Q: What does DD-PBE0 on HSE06 geometries give for a pair made of a C atom occupying an O lattice site and an Y atom occupying an Al lattice site in alpha-Al2O3 (R-3c, no. 167) (charge -1, spin 1/2, about C1 symmetry, nucleus: Al with 5 O at 1.88 to 2.09 Å and 1 C at 1.96 Å, 1.96 Å from the atom with the most spin) (remark: the isotropic part lacks core polarization)?
A: The isotropic ²⁷Al hyperfine coupling a is -22.5 MHz and the axial ²⁷Al hyperfine coupling b (A∥ = a + 2b) is 2.29 MHz.

Task: estimate the DD-PBE0 on HSE06 geometries result for a Ni atom occupying an Al lattice site in wurtzite AlN (P6_3mc, no. 186) (charge -2, spin 1/2, about Cs symmetry, nucleus: Al with 4 N at 1.82 to 1.93 Å, 3.05 Å from the atom with the most spin) (remark: the isotropic part lacks core polarization).
Answer: isotropic ²⁷Al hyperfine coupling a -2.54 MHz and axial ²⁷Al hyperfine coupling b (A∥ = a + 2b) 0.80 MHz